DFT results

HSE06 gives monoclinic BeSnPSb (space group Cc, No. 9) a volume of 23 Å^3/atom.
Experimentally, Mo2C (phase not stated) has a work function of 4.74 eV. r²SCAN+SOC gives the (110) facet of orthorhombic Mo₂C (11.1 Å slab) a work function φ of 3.8 eV.
RS-DDH gives a neutral Se-on-S antisite (SeS) in trigonal Hf₅SSe₉ (space group P3m1, No. 156) (60-atom supercell) a calculated maximum gap around the Fermi energy of 1.028 eV and a calculated E_LUMO − E_HOMO of 1.028 eV.
BEEF-vdW predicts that a neutral Pd-on-Mg antisite in MgPd4Sb (space group C2/m) (36-atom cell, from the pure elements) (remark: doubtful: it includes the strain energy of another functional's geometry) has a ΔEf of 1.0 eV.
GFN1-xTB (tight binding) predicts that rhombohedral GeSi₁₅ (space group R3, No. 146) has an electronic density of states near the Fermi level (within about 0.4 eV) of 0.234 states/eV per atom.
r2SCAN gives a neutral Co-on-Cu antisite (CoCu) in tetragonal CuCoAs (space group P4/nmm, No. 129) (24-atom supercell) an electronic density of states near the Fermi level (within about 0.4 eV) of 0.606 states/eV per atom, a spin polarization P close to the Fermi level of 14.05 %, a net spin magnetic moment per cell of 6.059 μ_B and a maximum local spin moment of 1.915 μ_B.
PBEsol predicts that tetragonal Y₂FeAl₄Ga₂ (space group I4/mmm, No. 139) has an enthalpy of formation of -0.5 eV/atom.
HSE06 gives MnAu14Ge (space group Amm2) an electronic density of states near the Fermi level (within about 0.4 eV) of 0.297 states/eV per atom, a spin polarization P close to the Fermi level of -1.54 % and a maximum local spin moment of 4.539 μ_B.